Simulation summary

crystal	symmetry	method	result
zinc metastannate (ZnSnO₃)	No. 155	PBEsol+D3(BJ)	E_form -1.65 eV per atom
La3Rh2InGa2	Amm2	LDA	electronic DOS in a window of about ±0.2 eV centered on the Fermi energy 0.824 states/eV per atom